DFT results

r²SCAN+U gives V$_{11}$NiO$_{18}$ in P1, No. 1 a Ni 3d orbital occupancy per atom of 8.2, a mean energy of the filled nickel 3d states measured from the Fermi level of -4.05 eV, a V 3d orbital occupancy per atom of 3.1, a mean energy of the filled vanadium 3d states measured from the Fermi level of -2.90 eV, an O 2p orbital occupancy per atom of 5.0 and a mean energy of the filled oxygen 2p states measured from the Fermi level of -4.89 eV.
r²SCAN predicts that PdYSb$_{2}$ in P4/nmm, No. 129 has a Sb 5p orbital occupancy per atom of 3.5 and a mean energy of the filled antimony 5p states measured from the Fermi level of -3.19 eV.
r²SCAN predicts that MgLaGeH in P4/nmm, No. 129 has a Ge 4p orbital occupancy per atom of 3.7, a mean energy of the filled germanium 4p states measured from the Fermi level of -2.36 eV, a H 1s orbital occupancy per atom of 1.1 and a mean energy of the filled hydrogen 1s states measured from the Fermi level of -4.74 eV.
r²SCAN gives GaZn$_{4}$La$_{5}$ in P4/mmm, No. 123 a La 5d orbital occupancy per atom of 2.6, a mean energy of the filled lanthanum 5d states measured from the Fermi level of -1.59 eV, a La 4f orbital occupancy per atom of 0.2, a mean energy of the filled lanthanum 4f states measured from the Fermi level of -0.95 eV, a Zn 3d orbital occupancy per atom of 9.9 and a mean energy of the filled zinc 3d states measured from the Fermi level of -7.18 eV.
r²SCAN gives Pt$_{4}$PdSe$_{8}$ in R$\bar{3}$m, No. 166 a Pd 4d orbital occupancy per atom of 9.2, a mean energy of the filled palladium 4d states measured from the Fermi level of -2.24 eV, a Pt 5d orbital occupancy per atom of 8.5, a mean energy of the filled platinum 5d states measured from the Fermi level of -4.23 eV, a Se 4p orbital occupancy per atom of 4.3 and a mean energy of the filled selenium 4p states measured from the Fermi level of -3.95 eV.
r²SCAN predicts that TaTiN in P4/mmm, No. 123 has a Ti 3d orbital occupancy per atom of 2.6, a mean energy of the filled titanium 3d states measured from the Fermi level of -2.92 eV, a Ta 5d orbital occupancy per atom of 3.8, a mean energy of the filled tantalum 5d states measured from the Fermi level of -2.25 eV, a N 2p orbital occupancy per atom of 4.1 and a mean energy of the filled nitrogen 2p states measured from the Fermi level of -5.48 eV.
r²SCAN gives NiDyGe$_{2}$ in Immm, No. 71 a Dy 5d orbital occupancy per atom of 2.3, a mean energy of the filled dysprosium 5d states measured from the Fermi level of -3.09 eV, a Ni 3d orbital occupancy per atom of 8.9, a mean energy of the filled nickel 3d states measured from the Fermi level of -2.40 eV, a Ge 4s orbital occupancy per atom of 1.4 and a mean energy of the filled germanium 4s states measured from the Fermi level of -9.01 eV.
r²SCAN+U predicts that V$_{5}$Pr$_{4}$Si$_{4}$O$_{22}$ in P$\bar{1}$, No. 2 has a Pr 5d orbital occupancy per atom of 1.1, an occupied Pr 5d band centre relative to the VBM of -5.20 eV, a V 3d orbital occupancy per atom of 3.1, an occupied V 3d band centre relative to the VBM of -3.01 eV, a Si 3p orbital occupancy per atom of 0.9 and an occupied Si 3p band centre relative to the VBM of -6.87 eV.
r²SCAN gives Th$_{2}$AcGeN$_{5}$ in I4/mcm, No. 140 a Th 5f orbital occupancy per atom of 0.7, an occupied Th 5f band centre relative to the VBM of -1.71 eV, a Ge 4s orbital occupancy per atom of 0.8, an occupied Ge 4s band centre relative to the VBM of -9.87 eV, a Ge 4p orbital occupancy per atom of 1.1 and an occupied Ge 4p band centre relative to the VBM of -4.00 eV.
r²SCAN+U gives TiAl$_{2}$La$_{3}$O$_{9}$ in C2/m, No. 12 a Ti 3d orbital occupancy per atom of 2.1, an occupied Ti 3d band centre relative to the VBM of -4.09 eV, an O 2p orbital occupancy per atom of 5.0 and an occupied O 2p band centre relative to the VBM of -5.29 eV.
r²SCAN+rVV10 gives Tl$_{2}$Rb$_{3}$I$_{5}$ in C2/m, No. 12 a Rb 4p orbital occupancy per atom of 6.0, an occupied Rb 4p band centre relative to the VBM of -9.96 eV, a Tl 6s orbital occupancy per atom of 2.0, an occupied Tl 6s band centre relative to the VBM of -3.74 eV, a Tl 6p orbital occupancy per atom of 0.9 and an I 5p orbital occupancy per atom of 5.5.
r²SCAN predicts that SnNb$_{3}$Ta$_{4}$ in P4/mmm, No. 123 has a Ta 5d orbital occupancy per atom of 4.0, a mean energy of the filled tantalum 5d states measured from the Fermi level of -1.85 eV, a Nb 4d orbital occupancy per atom of 4.3, a mean energy of the filled niobium 4d states measured from the Fermi level of -1.82 eV, a Sn 5s orbital occupancy per atom of 1.2 and a mean energy of the filled tin 5s states measured from the Fermi level of -8.63 eV.